Zn2Cu2AgAu2 (space group C2/m)
functional: LDA
remark: doubtful: it includes the strain energy of another functional's geometry
formation energy per atom: -0.1 eV/atom